- Pt2MoSe4Te2 (#8): rev-vdW-DF2 (remark: doubtful: the average over energy may be far from the value at the Fermi level itself, and can even change the other way) density of states within about 0.2 eV of the Fermi level 0.500 states/eV per atom
- HoSH (P-6m2): LDA density of states within about 0.2 eV of the Fermi level 4.317 states/eV per atom, mean Fermi velocity 0.259 10⁵ m/s, spin polarisation near the Fermi level -99.04 %, largest spin moment on one atom 3.829 μB